DFT results

When CaPd₂Si(011) (space group Pnma) is calculated with DFT (r2SCAN), the work function is 2.66 eV.

We ran DFT (r2SCAN) on Fe3Al13 (space group R3c) and found that its resistivity at 300 K is 187.1 μΩ cm.